## AgZn2O4B (P21/c, No. 14)
TASK results
calculated direct–fundamental bandgap difference (TASK): 0.01 eV